Computed values

Crystal  experiment  Functional  ε(0)
scheelite-type SrMoO$_4$  static permittivity 9.49 (ceramic, microwave frequency)  r2SCAN  9.2